Computed values

Formula; Symmetry; System; Functional; Remark; Result; measured
AlB2-type ErSi₂; -; -1% biaxial strain in the (0001) plane; CHGNet 0.3.0 (machine-learned potential); -; "strain energy per atom 1.777 meV per atom; average in-plane stress (tensile positive) -1.628 GPa"; -
GaB₄N₄P; R3m; -; PET-OMat-S (machine-learned potential); -; mean atomic volume 8.1 Å³/atom; -
Al₂NiNb; I4̄m2; -; DFT (PBEsol); -; "length of lattice vector a 3.773 angstrom; unit-cell parameter c 8.097 angstrom; volumetric mass density 5.923 g/cm3; avg. NN distance r_NN 2.668 angstrom; distance from nickel to the closest atom in its first coordination shell 2.668 angstrom; maximum distance from Ni to its first-shell neighbors 2.767 angstrom"; -
Pt₃PdTi₄Ge₄; P4̄3m; -; DFT (PBEsol); -; "wavenumber of the lowest-lying optical phonon at the Brillouin zone centre (negative if imaginary) 104.9 cm^-1; signed birefringence (n_ε − n_ω) 0.000"; -
LiAsF₄; C2/m; -; r2SCAN+D3(BJ); -; enthalpy of formation -2.28 eV/atom; -
Zn3SSeTe; P3m1; +1.5% biaxial strain in the (11-20) plane; HSE06@PBE; -; calculated smallest direct gap 0.897 eV; -
NiRuBa₃O₇; I4mm; -; PBE+U; -; largest atomic spin magnetic moment 1.580 μB; -
Mo₃LiS₆; P3̄m1; -; PBE+D3(BJ); -; enthalpy of formation -0.83 eV/atom; -
ReWS₂Te₂; P6̄m2; -; MS2; doubtful: it includes the strain energy of another functional's geometry; enthalpy of formation -0.27 eV/atom; -
Mo₂N; R3̄m; -2.25% biaxial strain in the (0001) plane, other dimensions held; PW91; -; "electronic density of states near the Fermi level (within about 0.2 eV) 0.554 states/eV per atom; ⟨v_F⟩ 4.146 10⁵ m/s"; -
hcp Au; P6₃/mmc; -; DFT (r2SCAN); -; "⟨v_F⟩ 13.45 10⁵ m/s; Hill-averaged shear modulus G_H 23.41 GPa; isotropic Young's modulus in the Voigt–Reuss–Hill (VRH) scheme 66.79 GPa; stiffness matrix element C11 189.9 GPa; stiffness matrix element C12 146.8 GPa; stiffness matrix element C13 123.6 GPa"; "Au (Fm-3m): Young's modulus 78 GPa (isotropic); Au (fcc, Fm-3m): shear modulus 28.5 GPa"
Cu₂NiAg; R3̄m; -; MACE-MPA-0 (machine-learned potential); -; bulk modulus B_0 123 GPa; -